Computed values

LaNiCuSi<sub>2</sub> (P4/nmm) ((001) plane strained biaxially by +0.5%) was studied in MS-PBEl, where its DOS near E<sub>F</sub> (about ±0.2 eV) equals 0.381 states/eV per atom.
Fe<sub>3</sub>Co<sub>2</sub>Al<sub>3</sub> (R3m) was studied in DFT-PBEsol, where its DOS near E<sub>F</sub> (about ±0.2 eV) equals 0.704 states/eV per atom, its spin polarization near E<sub>F</sub> equals 30.02 % and its largest single-site spin moment (m<sub>max</sub>) equals 2.400 μ_B.
Within evGW@r2SCAN, MgZnS2 (R3m) is found to have a theoretical energy gap of 4.53 eV.
Li<sub>2</sub>CdSiS<sub>2</sub>Se<sub>2</sub> (Cc) ((001) plane strained biaxially by +1.5%) was studied in DFT-PBEsol, where its orientationally averaged effective hole mass (harmonic average) equals 0.783 m_0, its strain energy per atom equals 2.252 meV atom⁻¹ and its mean in-plane stress (negative in compression) equals 1.160 GPa.
In<sub>3</sub>Al<sub>2</sub>Sb<sub>2</sub>As<sub>3</sub> (Imm2) ((010) plane strained biaxially by +2%) was studied in DFT-r2SCAN, where its a-axis length equals 4.405 Å, its b-axis lattice constant equals 4.285 Å, its cell length c equals 31.17 Å, its ρ equals 4.893 g/cm3, its average distance from each atom to its closest neighbor equals 2.646 Å and its min. As–1NN distance equals 2.536 Å.
Hf<sub>2</sub>TiS<sub>2</sub>Se<sub>4</sub> (P3m1) was studied in rMS-RPBEl (remark: doubtful: the gap is so narrow that the bands may be crossed or inverted), where its theoretical energy gap equals 0.08 eV.
Mn4CoCu7Al4 (P-43m) was studied in DFT-PBEsol, where its mean atomic volume equals 12.3 Å³/atom.
Sr<sub>2</sub>Cu<sub>3</sub>O<sub>5</sub> (Cmmm) was studied in DFT-HSE06, where its mean atomic volume equals 13.2 Å³/atom.